LaCu4Si2 (041) surface [Cmmm, No. 65] by RPBE -> RPBE-calculated adsorption energy E_ads for NH -0.28 eV, RPBE-calculated adsorption energy E_ads for NH2 -0.17 eV, E_ads(NH) − E_ads(NH2) (RPBE) -0.11 eV
Zr2Co2Zn [Immm], (112) surface by RPBE -> RPBE-calculated adsorption energy E_ads for NH -0.83 eV, RPBE-calculated adsorption energy E_ads for NH2 -1.08 eV, E_ads(NH) − E_ads(NH2) (RPBE) 0.25 eV
Fe7Al (001) surface [I4/mmm, No. 139] by RPBE -> RPBE-calculated adsorption energy E_ads for NH -0.12 eV, RPBE-calculated adsorption energy E_ads for NH2 -0.43 eV, E_ads(NH) − E_ads(NH2) (RPBE) 0.32 eV
Ta3B2 (201) surface [P4/mbm, No. 127] by RPBE -> RPBE-calculated adsorption energy E_ads for NH -1.33 eV, RPBE-calculated adsorption energy E_ads for NH2 -1.27 eV, E_ads(NH) − E_ads(NH2) (RPBE) -0.06 eV
h-TiAl2 (131) surface by RPBE -> RPBE-calculated adsorption energy E_ads for NH -1.12 eV